First-principles data

At the DD-PBE0 on HSE06 geometries level, Ga_As in ZB gallium arsenide (charge +1, spin 3/2, about Td symmetry, nucleus: As with 4 Ga at 2.45 Å, 6.95 Å from the atom with the most spin, mean of 12 alike) (remark: the ground state is unsure; the isotropic part lacks core polarization) shows an isotropic ⁷⁵As hyperfine coupling a of 0.39 MHz and an axial ⁷⁵As hyperfine coupling b (A∥ = a + 2b) of 0.54 MHz.